DFT results

At the PBE+D3(BJ) level, a two-dimensional crystal of tetradymite-type Sb2SeTe2 (1L) shows a cleavage energy of 0.5 J/m².
At the optB86b-vdW level, a two-dimensional crystal of orthorhombic antimony telluride [Pnma] (1L) shows an ionization energy of 4.9 eV.
According to SevenNet-l3i5 (machine-learned potential), orthorhombic Ni8As6BiSb [Fmm2] has a highest zone-centre vibration of the computed cell of 280.9 cm⁻¹ and an energy of mixing from Ni4As3Bi and Ni4As3Sb in the Pmm2 structure of -0.954 meV/atom.
At the r2SCAN level, an oxygen-on-nitrogen substitution (O_N) (site 1 of 3) in triclinic Ti6CN5 [P-1] (substitution level 1/10) shows a substitution energy of -1.6 eV.
At the LDA level, Al2PAs [P3m1] shows a volume of 21 Å³ per atom.
According to LDA, monoclinic Be3ZnSTeSe2(010) surface [Cm] (15.2 Å thick layer) has a calculated band gap of 1.7 eV.
At the PET-OMat-S (machine-learned potential) level, monoclinic Zr2NiZnAl2(010) surface [C2/m] (7.6 Å thick layer) shows a surface energy of 1.7 J/m².
At the PBEsol level, a chlorine-on-selenium substitution (Cl_Se) (site 2 of 2) in trigonal Zn2SSe [P3m1] (substitution level 1/8) shows a lattice constant a of 3.900 Å, a lattice constant c of 12.78 Å, a mean distance from the doped site to its 4 nearest neighbours of 2.548 Å and a change in volume per atom of 1.108 %.